First-principles data

Co on B's site in free-standing monolayer h-BN
functional: HSE06
remark: depends on the cell's size; a hybrid suits the metal reservoir poorly; not checked against measurements
formation energy when neutral, from hcp Co and α-B: 6.10 eV

CH occupying one Se site in an unsupported 1T-phase ZrSe$_2$ monolayer
functional: HSE06
remark: depends on the cell's size; a lower bound, as the guest's own compounds aren't counted; not checked against measurements
E$_{form}$ (neutral), Zr-rich, C from graphite and H from H$_2$(g): 0.95 eV
E$_{form}$ (neutral), Se-rich, C from graphite and H from H$_2$(g): 3.30 eV

C on S's site beside C on S's site in the same plane in free-standing monolayer 2H-WS2
functional: rev-vdW-DF2
remark: a lower bound, as the guest's own compounds aren't counted; not checked against measurements
ΔH$_f$ of the neutral defect, W-rich, C referenced to graphite: 4.77 eV
ΔH$_f$ of the neutral defect, S-rich, C referenced to graphite: 7.26 eV

Al_Se in free-standing monolayer InSe
functional: HSE06
remark: not checked against measurements
charge-neutral formation energy using fcc aluminum and solid selenium as chemical-potential references: 3.43 eV

freestanding monolayer 2H-MoS$_2$ with OH$_2$ at the S site
functional: rev-vdW-DF2
remark: the same atoms are lower as another defect; not checked against measurements
formation energy when neutral (from O2 gas, H2 gas and α-S): 0.45 eV

Mo-site Fe paired with a neighbouring Se vacancy in free-standing ML 2H-MoSe$_2$
functional: HSE06
remark: a hybrid suits the metal reservoir poorly; a lower bound, as the guest's own compounds aren't counted; not checked against measurements
neutral defect formation energy (Mo-rich, Fe from bcc Fe): 3.66 eV
neutral defect formation energy (Se-rich, Fe from bcc Fe): 2.51 eV

F-adatom defect on free-standing monolayer SnSe in the puckered phase
functional: rev-vdW-DF2
remark: a carrier spreads over the cell; its spin or shape changed in this method; not checked against measurements
formation energy of the neutral defect relative to gas-phase F$_2$: -2.57 eV

neighbouring pair of P_Se substitutions in the same Se sublayer of a free-standing 2H-WSe$_2$ monolayer
functional: r²SCAN+rVV10
remark: not checked against measurements
formation energy when neutral (from black P and solid Se): 2.92 eV

Nb on Pt's site in free-standing monolayer 1T-PtS2
functional: r²SCAN+rVV10
remark: not checked against measurements
formation energy when neutral (from bcc Nb and fcc Pt): -1.24 eV

Si adsorbed on free-standing single-layer MoSi$_2$N$_4$
functional: r²SCAN+rVV10
remark: not checked against measurements
formation energy when neutral (from diamond-structure Si): 4.00 eV